Calculated properties

Formula	Space group	Method	Remark	Formation energy [eV/atom]	measured
Co1 Pt2 Sc3	P4/mmm	DFT-PBEsol	-	-0.9	-
Cd3SbCl3	Pm	DFT-HSE06	-	-0.8	-
Au2Si	Cmcm	optB88-vdW	doubtful: it includes the strain energy of another functional's geometry	0.1	-
N2 Nb1 Y1	P6<sub>3</sub>/mmc	AM05	-	-1.5	-
Na2Ga2S3Se	C2	PET-OMAD-S (machine-learned potential)	-	-0.9	-
As4 Hg1 Mg1 Si2	I-4	PET-OMat-S (machine-learned potential)	-	-0.1	-
As4 Ga3 In1	P-4m2	OFR2	-	-0.4	-
C2 K2 Mg1 O6	R-3m	TPSS	-	-1.9	-
Cu1 Hf1 Ni1 Pd1	Pmmm	PET-OMat-S (machine-learned potential)	-	-0.4	-
Ni1 Rh1 Sc1 Y1	F-43m	DFT-HSE06	doubtful: it includes the strain energy of another functional's geometry	-0.7	-
As1 La1 O1 Zn1	R-3m	BLYP	-	-2.0	-
K2PtSeS	C2/c	DFT-PBEsol	-	-0.9	-
S3 Se3 Te2 W4	P1	r2SCAN+rVV10	doubtful: it includes the strain energy of another functional's geometry	-0.6	-
Ca2 H1 Sb1	P4/nmm	WC	-	-1.0	-
Bi1 Ge2 Sb1 Se5	Cm	DFT-PBEsol	-	-0.2	-
Cd2 Co1 Sn1	P6<sub>3</sub>/mmc	DFT-r2SCAN	-	0.2	-
AlB2-type ZrB<sub>2</sub>	-	SCAN	-	-1.0	formation enthalpy = -326.6 kJ/mol (hexagonal, 298 K)
Al1 Ga3 Sc2 Zn4	C222	DFT-r2SCAN	-	-0.3	-
C2 Si1 W1	Pmc2<sub>1</sub>	SevenNet-0 (machine-learned potential)	-	0.1	-
Ag3 C6 Cs1 K2	C2/m	DFT-r2SCAN	-	0.3	-
C1 Ti2	Fd-3m	LAK	-	-0.7	-
In4 S3	R-3m	DFT-HSE06	-	-0.4	-
Al1 Na1 S2	C2/c	PET-OMat-S (machine-learned potential)	-	-1.2	-
Al4 Co4 Ge1 Si1	C2/m	PET-OMat-S (machine-learned potential)	-	-0.5	-
Hf1 Si2 Ta2 Zr1	I4mm	DFT (LDA)	-	-0.7	-
Au4 Br1 Cl3 Se4	P1	HSE06+D3(BJ)	-	-0.2	-
Hg1 Mg1 S2	P-4m2	DFT-PBEsol	-	-0.8	-
Br1 Hg1 I2	P1	DFT (LDA)	doubtful: it includes the strain energy of another functional's geometry	-0.6	-
fluorite CdF<sub>2</sub>	-	RPA@r2SCAN	doubtful: it includes the strain energy of another functional's geometry	-2.4	formation enthalpy = -700.4 kJ/mol (C1 (fluorite), 298.15 K)
K1 Li1 Na1 Te4 V1	I-4	DFT (LDA)	-	-0.6	-
Al1 Li1 Mo1 Os1	F-43m	PET-MAD-S 1.6 (machine-learned potential)	-	-0.3	-
Mo2 Pt1 S10 Sn2	P-3m1	DFT-HSE06	doubtful: it includes the strain energy of another functional's geometry	-0.4	-